Calculations on the Σ73 (981)[-111] symmetric tilt grain boundary in fcc Ir with r2SCAN + Landauer transport (remark: this method missed its lab check; a lower structure may exist; may not be converged) yield an area-normalized resistance of 0.385 fΩ m², a R̄ of 43.6 % and a Landauer conductance per unit cross-sectional area of 1.135 ×10¹⁵ S/m².
With LAK + Landauer transport, we obtain for the hcp Ru(0001) / B32 LiAl(110) junction (stack given from the bottom upwards, 14:3 matched surface cells, coherency strain up to 2.2%, azimuthal misorientation 4° between successive crystals' close-packed rows) (remark: the same calculation in r2SCAN missed its lab check on sharp joins of pure metals; an idealized interface; sensitive to the cell, as the crystal has few channels; a lower structure may exist) an area-normalized resistance of 20.6 fΩ m², an average electron reflection coefficient, incident from the bottom Ru of 97.7 %, an average electron reflection probability on incidence from the upper LiAl of 65.6 % and a Landauer conductance per unit cross-sectional area of 0.03959 ×10¹⁵ S/m².